Relaxed structures from a DFT study of Ir(CO)3 adsorbed on Ir(100)

They can include metastable forms and reference structures, such as a clean host or a free molecule. Learned potentials proposed many of the starting structures, and made any amorphous part.

A slab (C3Ir81O3), relaxed in rev-vdW-DF2 with the first 48 atoms held:
87
Lattice="10.9144 0 0 0 10.9144 0 0 0 25" pbc="T T F"
Ir 0 0 6
Ir 2.729 0 6
Ir 5.457 0 6
Ir 8.186 0 6
Ir 0 2.729 6
Ir 2.729 2.729 6
Ir 5.457 2.729 6
Ir 8.186 2.729 6
Ir 0 5.457 6
Ir 2.729 5.457 6
Ir 5.457 5.457 6
Ir 8.186 5.457 6
Ir 0 8.186 6
Ir 2.729 8.186 6
Ir 5.457 8.186 6
Ir 8.186 8.186 6
Ir 1.364 1.364 7.929
Ir 4.093 1.364 7.929
Ir 6.822 1.364 7.929
Ir 9.55 1.364 7.929
Ir 1.364 4.093 7.929
Ir 4.093 4.093 7.929
Ir 6.822 4.093 7.929
Ir 9.55 4.093 7.929
Ir 1.364 6.822 7.929
Ir 4.093 6.822 7.929
Ir 6.822 6.822 7.929
Ir 9.55 6.822 7.929
Ir 1.364 9.55 7.929
Ir 4.093 9.55 7.929
Ir 6.822 9.55 7.929
Ir 9.55 9.55 7.929
Ir 0 0 9.859
Ir 2.729 0 9.859
Ir 5.457 0 9.859
Ir 8.186 0 9.859
Ir 0 2.729 9.859
Ir 2.729 2.729 9.859
Ir 5.457 2.729 9.859
Ir 8.186 2.729 9.859
Ir 0 5.457 9.859
Ir 2.729 5.457 9.859
Ir 5.457 5.457 9.859
Ir 8.186 5.457 9.859
Ir 0 8.186 9.859
Ir 2.729 8.186 9.859
Ir 5.457 8.186 9.859
Ir 8.186 8.186 9.859
Ir 1.37 1.367 11.826
Ir 6.815 1.36 11.838
Ir 9.552 1.36 11.812
Ir 1.373 4.084 11.818
Ir 4.09 4.088 11.826
Ir 6.821 4.089 11.816
Ir 9.554 4.096 11.804
Ir 1.362 6.818 11.804
Ir 4.097 6.82 11.812
Ir 6.825 6.818 11.81
Ir 9.551 6.82 11.806
Ir 6.825 9.547 11.813
Ir 9.553 9.547 11.81
Ir 1.369 9.55 11.816
Ir 4.097 9.557 11.838
Ir 4.09 1.368 11.855
Ir 8.231 2.734 13.629
Ir 10.911 2.732 13.631
Ir -0.001 5.458 13.636
Ir 2.725 5.461 13.631
Ir 5.463 5.479 13.633
Ir 8.197 5.465 13.633
Ir 2.724 8.141 13.629
Ir 5.468 8.181 13.635
Ir 8.19 8.182 13.635
Ir 10.906 8.175 13.633
Ir 8.191 10.904 13.635
Ir 10.892 10.908 13.633
Ir 2.685 2.772 13.685
Ir 5.462 10.91 13.683
Ir 5.552 2.781 13.761
Ir 2.676 10.82 13.761
Ir 3.992 1.466 15.556
C 5.716 2.583 15.762
C 2.874 10.656 15.762
O 6.418 2.891 16.656
O 2.566 9.954 16.656
C 3.152 2.305 17.004
O 2.621 2.836 17.877

A slab (C3Ir81O3), relaxed in rev-vdW-DF2 with the first 48 atoms held:
87
Lattice="10.9144 0 0 0 10.9144 0 0 0 25" pbc="T T F"
Ir 0 0 6
Ir 2.729 0 6
Ir 5.457 0 6
Ir 8.186 0 6
Ir 0 2.729 6
Ir 2.729 2.729 6
Ir 5.457 2.729 6
Ir 8.186 2.729 6
Ir 0 5.457 6
Ir 2.729 5.457 6
Ir 5.457 5.457 6
Ir 8.186 5.457 6
Ir 0 8.186 6
Ir 2.729 8.186 6
Ir 5.457 8.186 6
Ir 8.186 8.186 6
Ir 1.364 1.364 7.929
Ir 4.093 1.364 7.929
Ir 6.822 1.364 7.929
Ir 9.55 1.364 7.929
Ir 1.364 4.093 7.929
Ir 4.093 4.093 7.929
Ir 6.822 4.093 7.929
Ir 9.55 4.093 7.929
Ir 1.364 6.822 7.929
Ir 4.093 6.822 7.929
Ir 6.822 6.822 7.929
Ir 9.55 6.822 7.929
Ir 1.364 9.55 7.929
Ir 4.093 9.55 7.929
Ir 6.822 9.55 7.929
Ir 9.55 9.55 7.929
Ir 0 0 9.859
Ir 2.729 0 9.859
Ir 5.457 0 9.859
Ir 8.186 0 9.859
Ir 0 2.729 9.859
Ir 2.729 2.729 9.859
Ir 5.457 2.729 9.859
Ir 8.186 2.729 9.859
Ir 0 5.457 9.859
Ir 2.729 5.457 9.859
Ir 5.457 5.457 9.859
Ir 8.186 5.457 9.859
Ir 0 8.186 9.859
Ir 2.729 8.186 9.859
Ir 5.457 8.186 9.859
Ir 8.186 8.186 9.859
Ir 1.367 1.366 11.814
Ir 4.098 1.359 11.827
Ir 6.829 1.356 11.839
Ir 9.558 1.376 11.806
Ir 1.363 4.094 11.809
Ir 4.092 4.09 11.814
Ir 6.822 4.094 11.819
Ir 9.551 4.095 11.814
Ir 1.362 6.821 11.814
Ir 4.082 6.813 11.806
Ir 6.819 6.835 11.83
Ir 9.558 6.813 11.809
Ir 1.363 9.55 11.819
Ir 4.101 9.543 11.84
Ir 6.816 9.555 11.825
Ir 9.537 9.553 11.829
Ir 2.697 0.002 13.635
Ir 10.912 0.005 13.632
Ir 0.002 2.731 13.637
Ir 2.721 2.737 13.639
Ir 8.197 2.735 13.637
Ir 5.455 2.759 13.636
Ir 0.002 5.455 13.637
Ir 2.726 5.455 13.637
Ir 5.452 5.46 13.633
Ir 8.19 5.452 13.636
Ir 0.005 8.182 13.636
Ir 2.722 8.175 13.638
Ir 8.208 0 13.674
Ir 5.459 8.164 13.676
Ir 8.201 8.171 13.655
Ir 5.398 0.056 13.764
Ir 6.858 9.521 15.591
C 5.359 0.057 15.777
O 4.815 0.564 16.687
C 8.162 10.252 16.745
C 6.187 8.203 16.765
O 5.815 7.389 17.491
O 8.966 10.663 17.46

A slab (C3Ir81O3), relaxed in rev-vdW-DF2 with the first 48 atoms held:
87
Lattice="10.9144 0 0 0 10.9144 0 0 0 25" pbc="T T F"
Ir 0 0 6
Ir 2.729 0 6
Ir 5.457 0 6
Ir 8.186 0 6
Ir 0 2.729 6
Ir 2.729 2.729 6
Ir 5.457 2.729 6
Ir 8.186 2.729 6
Ir 0 5.457 6
Ir 2.729 5.457 6
Ir 5.457 5.457 6
Ir 8.186 5.457 6
Ir 0 8.186 6
Ir 2.729 8.186 6
Ir 5.457 8.186 6
Ir 8.186 8.186 6
Ir 1.364 1.364 7.929
Ir 4.093 1.364 7.929
Ir 6.822 1.364 7.929
Ir 9.55 1.364 7.929
Ir 1.364 4.093 7.929
Ir 4.093 4.093 7.929
Ir 6.822 4.093 7.929
Ir 9.55 4.093 7.929
Ir 1.364 6.822 7.929
Ir 4.093 6.822 7.929
Ir 6.822 6.822 7.929
Ir 9.55 6.822 7.929
Ir 1.364 9.55 7.929
Ir 4.093 9.55 7.929
Ir 6.822 9.55 7.929
Ir 9.55 9.55 7.929
Ir 0 0 9.859
Ir 2.729 0 9.859
Ir 5.457 0 9.859
Ir 8.186 0 9.859
Ir 0 2.729 9.859
Ir 2.729 2.729 9.859
Ir 5.457 2.729 9.859
Ir 8.186 2.729 9.859
Ir 0 5.457 9.859
Ir 2.729 5.457 9.859
Ir 5.457 5.457 9.859
Ir 8.186 5.457 9.859
Ir 0 8.186 9.859
Ir 2.729 8.186 9.859
Ir 5.457 8.186 9.859
Ir 8.186 8.186 9.859
Ir 1.367 1.361 11.804
Ir 4.092 1.363 11.806
Ir 6.819 1.361 11.81
Ir 9.546 1.363 11.812
Ir 1.36 4.093 11.816
Ir 4.089 4.09 11.81
Ir 6.818 4.089 11.813
Ir 9.546 4.099 11.838
Ir 1.359 6.824 11.825
Ir 4.091 6.817 11.812
Ir 6.828 6.817 11.838
Ir 1.355 9.541 11.818
Ir 6.822 9.546 11.816
Ir 9.553 9.545 11.825
Ir 4.089 9.553 11.804
Ir 9.553 6.825 11.855
Ir 0.003 0.004 13.631
Ir 2.729 0.001 13.636
Ir 5.446 0.008 13.633
Ir 8.18 0.022 13.633
Ir 0.005 2.684 13.629
Ir 2.737 2.718 13.633
Ir 5.453 2.724 13.634
Ir 8.175 2.723 13.635
Ir 5.452 5.447 13.635
Ir 2.751 5.451 13.633
Ir 2.732 8.189 13.631
Ir 5.412 8.191 13.629
Ir 8.181 5.453 13.683
Ir 0.043 8.229 13.685
Ir 0.052 5.363 13.761
Ir 8.092 8.238 13.761
Ir 9.652 6.924 15.555
C 10.771 5.2 15.761
C 7.928 8.041 15.761
O 0.165 4.499 16.656
O 7.226 8.349 16.656
C 10.495 7.765 17.001
O 0.115 8.298 17.871

A slab (C3Ir81O3), relaxed in rev-vdW-DF2 with the first 48 atoms held:
87
Lattice="10.9144 0 0 0 10.9144 0 0 0 25" pbc="T T F"
Ir 0 0 6
Ir 2.729 0 6
Ir 5.457 0 6
Ir 8.186 0 6
Ir 0 2.729 6
Ir 2.729 2.729 6
Ir 5.457 2.729 6
Ir 8.186 2.729 6
Ir 0 5.457 6
Ir 2.729 5.457 6
Ir 5.457 5.457 6
Ir 8.186 5.457 6
Ir 0 8.186 6
Ir 2.729 8.186 6
Ir 5.457 8.186 6
Ir 8.186 8.186 6
Ir 1.364 1.364 7.929
Ir 4.093 1.364 7.929
Ir 6.822 1.364 7.929
Ir 9.55 1.364 7.929
Ir 1.364 4.093 7.929
Ir 4.093 4.093 7.929
Ir 6.822 4.093 7.929
Ir 9.55 4.093 7.929
Ir 1.364 6.822 7.929
Ir 4.093 6.822 7.929
Ir 6.822 6.822 7.929
Ir 9.55 6.822 7.929
Ir 1.364 9.55 7.929
Ir 4.093 9.55 7.929
Ir 6.822 9.55 7.929
Ir 9.55 9.55 7.929
Ir 0 0 9.859
Ir 2.729 0 9.859
Ir 5.457 0 9.859
Ir 8.186 0 9.859
Ir 0 2.729 9.859
Ir 2.729 2.729 9.859
Ir 5.457 2.729 9.859
Ir 8.186 2.729 9.859
Ir 0 5.457 9.859
Ir 2.729 5.457 9.859
Ir 5.457 5.457 9.859
Ir 8.186 5.457 9.859
Ir 0 8.186 9.859
Ir 2.729 8.186 9.859
Ir 5.457 8.186 9.859
Ir 8.186 8.186 9.859
Ir 1.364 1.354 11.826
Ir 4.102 1.373 11.808
Ir 6.822 1.367 11.808
Ir 9.541 1.373 11.808
Ir 1.364 4.096 11.818
Ir 4.094 4.094 11.81
Ir 6.822 4.092 11.805
Ir 9.549 4.094 11.81
Ir 4.09 6.822 11.819
Ir 6.822 6.818 11.808
Ir 9.553 6.822 11.819
Ir 1.364 9.541 11.836
Ir 4.084 9.556 11.833
Ir 6.822 9.552 11.813
Ir 9.559 9.556 11.833
Ir 1.364 6.832 11.851
Ir 5.469 0.011 13.635
Ir 8.174 0.011 13.635
Ir 2.733 2.733 13.632
Ir 5.46 2.732 13.635
Ir 8.183 2.732 13.635
Ir 10.91 2.733 13.632
Ir 2.739 5.432 13.638
Ir 5.465 5.449 13.636
Ir 8.178 5.449 13.636
Ir 10.905 5.432 13.638
Ir 5.484 8.184 13.627
Ir 8.159 8.184 13.627
Ir 2.735 0.032 13.661
Ir 10.908 0.032 13.661
Ir 2.811 8.149 13.749
Ir 10.832 8.149 13.749
Ir 1.364 9.551 15.57
C 2.934 8.306 15.813
C 10.712 8.3 15.813
O 10.032 7.847 16.659
O 3.617 7.856 16.657
C 1.361 10.565 17.139
O 1.358 0.285 18.105

A slab (C3Ir81O3), relaxed in rev-vdW-DF2 with the first 48 atoms held:
87
Lattice="10.9144 0 0 0 10.9144 0 0 0 25" pbc="T T F"
Ir 0 0 6
Ir 2.729 0 6
Ir 5.457 0 6
Ir 8.186 0 6
Ir 0 2.729 6
Ir 2.729 2.729 6
Ir 5.457 2.729 6
Ir 8.186 2.729 6
Ir 0 5.457 6
Ir 2.729 5.457 6
Ir 5.457 5.457 6
Ir 8.186 5.457 6
Ir 0 8.186 6
Ir 2.729 8.186 6
Ir 5.457 8.186 6
Ir 8.186 8.186 6
Ir 1.364 1.364 7.929
Ir 4.093 1.364 7.929
Ir 6.822 1.364 7.929
Ir 9.55 1.364 7.929
Ir 1.364 4.093 7.929
Ir 4.093 4.093 7.929
Ir 6.822 4.093 7.929
Ir 9.55 4.093 7.929
Ir 1.364 6.822 7.929
Ir 4.093 6.822 7.929
Ir 6.822 6.822 7.929
Ir 9.55 6.822 7.929
Ir 1.364 9.55 7.929
Ir 4.093 9.55 7.929
Ir 6.822 9.55 7.929
Ir 9.55 9.55 7.929
Ir 0 0 9.859
Ir 2.729 0 9.859
Ir 5.457 0 9.859
Ir 8.186 0 9.859
Ir 0 2.729 9.859
Ir 2.729 2.729 9.859
Ir 5.457 2.729 9.859
Ir 8.186 2.729 9.859
Ir 0 5.457 9.859
Ir 2.729 5.457 9.859
Ir 5.457 5.457 9.859
Ir 8.186 5.457 9.859
Ir 0 8.186 9.859
Ir 2.729 8.186 9.859
Ir 5.457 8.186 9.859
Ir 8.186 8.186 9.859
Ir 1.371 1.36 11.838
Ir 6.816 1.367 11.825
Ir 9.549 1.36 11.812
Ir 1.364 4.089 11.816
Ir 4.095 4.088 11.825
Ir 6.812 4.084 11.818
Ir 9.546 4.096 11.804
Ir 1.361 6.818 11.81
Ir 4.088 6.82 11.812
Ir 6.824 6.818 11.804
Ir 9.549 6.82 11.806
Ir 1.361 9.547 11.813
Ir 9.547 9.547 11.81
Ir 4.089 9.557 11.838
Ir 6.817 9.55 11.816
Ir 4.096 1.368 11.855
Ir 8.189 2.732 13.631
Ir 10.869 2.734 13.629
Ir 2.722 5.479 13.634
Ir 5.46 5.461 13.631
Ir 8.186 5.458 13.636
Ir 10.903 5.465 13.633
Ir 5.462 8.141 13.63
Ir 2.718 8.181 13.635
Ir 8.194 8.175 13.633
Ir 10.91 8.182 13.635
Ir 8.208 10.908 13.633
Ir 10.909 10.904 13.635
Ir 5.5 2.772 13.685
Ir 2.724 10.91 13.683
Ir 2.634 2.781 13.762
Ir 5.509 10.821 13.762
Ir 4.195 1.468 15.556
C 2.463 2.575 15.76
C 5.316 10.66 15.763
O 1.757 2.874 16.654
O 5.625 9.96 16.658
C 5.029 2.317 17.001
O 5.556 2.859 17.871
